Calculated properties

HSE06 predicts that a titanium-on-aluminum substitution neighboring hydrogen at an interstitial site (Ti_Al–H_i) in AlN (charge -2, spin 1, about Cs symmetry, nucleus: Ti with 1 H at 1.76 Å and 4 N at 2.11 to 2.19 Å, part of the defect and with the most spin) (remark: transition-metal guests' couplings missed their lab check; the orbital term is left out, and may be large) has an axial component of the ⁴⁷Ti hyperfine tensor, (A∥ − a_iso)/2 of -1.46 MHz. HSE06 predicts that an indium-on-hafnium substitution neighboring a titanium-on-hafnium substitution (InHf–TiHf) in m-HfO2 (charge 0, spin 1/2, about C1 symmetry, nucleus: Ti with 7 O at 1.89 to 2.27 Å, part of the defect, 2.05 Å from the atom with the most spin) (remark: transition-metal guests' couplings missed their lab check; a lower, rearranged state exists; the orbital term is left out, and may be large) has an axial component of the ⁴⁷Ti hyperfine tensor, (A∥ − a_iso)/2 of -0.25 MHz.